DFT results

DFT (r2SCAN) run on Ti₄AlC₃ in P6₃/mmc, boron interstitial finished: binding energy Eb of one inserted B atom = -0.41 eV, partial atomic volume of a single added B atom = -2.8 Å3, change in total cell magnetisation on addition of one boron atom = 0.00 Bohr magnetons